Simulation summary

| formula | case | theory | remark | result |
|---|---|---|---|---|
| amorphous HfO2 with 6.7 OH groups/nm² | O atom (in a molecule with no bond to the surface; bonded to S; one of 2 alike) of intact adsorbed MeSO3H, at a coverage of 0.84/nm² | HSE06 ΔSCF on r²SCAN+rVV10 geometries | its lab check passed, but had no case like this; one small patch, and a learned potential made the glass; at best metastable, as a reacted form is lower | core-level O 1s binding energy (from the vacuum level of the adsorbate-free surface, calibrated to one measured line) 536.81 eV; core-level O 1s binding-energy shift (relative to the substrate's own line) 2.46 eV |
| α-cristobalite SiO2(101) with 4.9 Q³ silanols/nm² | O atom (in C2H5OSb; bonded to C and Sb) of the adsorbed product of the step O-Sb(OEt)2* + H → O-Sb(OEt)* + EtOH (earlier: Sb(OEt)3 binds at O-H and loses OEt as EtOH), at a coverage of 0.61/nm² | HSE06 ΔSCF on r²SCAN+rVV10 geometries | its lab check passed, but had no case like this; the product may have lower forms; less sure, as electrons probably drifted into a level that the hole pulls down | core-level O 1s binding energy (from the vacuum level of the adsorbate-free surface, calibrated to one measured line) 536.66 eV; core-level O 1s binding-energy shift (relative to the substrate's own line) -1.29 eV |
| TiN(001)/a-SiO2/TiN(001) (+1.7 O/nm²) | O atom (bonded to 2 Si at 1.61 to 1.66 Å with an angle of 134°; 2.6 Å from the defect's centre; 3.7 Å into the amorphous SiO2 from the electrode's outer plane) at an O vacancy (3.9 Å into the amorphous SiO2 from the electrode's outer plane) in a stack | LAK ΔSCF on r²SCAN geometries | atoms' shifts narrowly missed their lab check; one small model of the interface; the oxide's binding energies are probably too high | core-level O 1s binding energy (from the Fermi level, calibrated to one measured line) 532.73 eV |
| clean monoclinic ZrO2(-111) surface | O atom (bonded to N, and to Zr of the surface) of intact adsorbed N2O, at a coverage of 0.75/nm² | r²SCAN ΔSCF on r²SCAN+rVV10 geometries | its lab check passed, but had no case like this; less sure, as electrons probably drifted into a level that the hole pulls down | core-level O 1s binding energy (from the vacuum level of the adsorbate-free surface, calibrated to one measured line) 540.98 eV; core-level O 1s binding-energy shift (relative to the substrate's own line) 5.84 eV; final-state (screening) part of the O 1s shift (relative to the substrate's own line) 2.04 eV |
| amorphous Ta2O5 with 4.7 OH groups/nm² | surface O atom (bonded to Ta, and to Ti of the adsorbate; 1.0 Å below the adsorbate-free surface's top heavy atom) beside the adsorbed product of the step O-H* + O-Ti(NMe2)3* → (O)2Ti(NMe2)2* + HNMe2 (earlier: Ti(NMe2)4 binds at O-H and loses NMe2 as HNMe2), at a coverage of 0.79/nm² | r²SCAN ΔSCF on r²SCAN+rVV10 geometries | its lab check passed, but had no case like this; one small patch, and a learned potential made the glass; the surface is metastable, as it has a lower form; the product may have lower forms | core-level O 1s binding energy (from the vacuum level of the adsorbate-free surface, calibrated to one measured line) 534.45 eV; core-level O 1s binding-energy shift (relative to the substrate's own line) -0.78 eV; initial-state part of the O 1s shift (relative to the substrate's own line) -0.68 eV; final-state (screening) part of the O 1s shift (relative to the substrate's own line) -0.10 eV |
| amorphous Al2O3 capacitor with TiN(001) electrodes | O atom (bonded to 3 Al at 1.73 to 1.82 Å; 2.7 Å from the defect's centre; 3.8 Å into the amorphous Al2O3 from the electrode's outer plane) at interstitial O (1.9 Å into the amorphous Al2O3 from the electrode's outer plane) in a stack | PBEsol ΔSCF on r²SCAN geometries | atoms' shifts narrowly missed their lab check; one small model of the interface; the stack has a lower, rebuilt form; includes a wider rearrangement of the stack; the oxide's binding energies are probably too high | core-level O 1s binding energy (from the Fermi level, calibrated to one measured line) 532.45 eV |
| hydroxyl-covered β-Ga2O3(010) slab with 5.8 terminal and 5.8 bridging OH per nm² of surface | O atom (in C9H21O3Ti; bonded to C and Ti; accepting an H bond from O; one of 3 alike) of the adsorbed product of the step O-H* + Ti(OiPr)4 → O-Ti(OiPr)3* + iPrOH, at a coverage of 0.73/nm² | PBEsol ΔSCF on r²SCAN+rVV10 geometries | its lab check passed, but had no case like this; the product may have lower forms | core-level O 1s binding energy (from the vacuum level of the adsorbate-free surface, calibrated to one measured line) 536.44 eV; core-level O 1s binding-energy shift (relative to the substrate's own line) 0.66 eV |
| adsorbate-free Co(0001) | O atom (in CO; bonded to C) of the adsorbed product of the step Mo(CO)6 → Mo(CO)5* + CO*, at a coverage of 1.19/nm² | RPBE ΔSCF on r²SCAN+rVV10 geometries | its lab check passed, but had no case like this; the product may have lower forms | core-level O 1s binding energy (from the Fermi level, calibrated to one measured line) 530.67 eV |